Calculated properties

DFT (r2SCAN) predicts that MgMoRh2 (P4/mmm, no. 123) has an atomic volume of 14.7 Å3/atom.

r2SCAN+rVV10 predicts that Rb3HPo (Pm-3m, no. 221) has an atomic volume of 35.6 Å3/atom.

DFT (r2SCAN) predicts that PdPt2Sb2 (R-3m, no. 166) has an atomic volume of 19.9 Å3/atom.

DFT (r2SCAN) gives Ca3AgSn3 (C2/m, no. 12) an atomic volume of 28.0 Å3/atom.

DFT (r2SCAN) gives YAu3Ga (Pnma, no. 62) an atomic volume of 19.5 Å3/atom.

DFT (r2SCAN) predicts that SrMnNiP2 (I-4m2, no. 119) has an atomic volume of 17.9 Å3/atom.

r2SCAN+rVV10 predicts that La2MgNiBi (P4/mmm, no. 123) has an atomic volume of 27.6 Å3/atom.

DFT (r2SCAN) predicts that Ni4Pt5Ag (P4/mmm) has an atomic volume of 13.7 Å3/atom.